Computed values

According to derived from perturbation theory for the dielectric response (r2SCAN), TlInSe2 in P2/m has a mean Born dynamical charge on In of 4.44 e and a highest principal index of refraction of 3.86.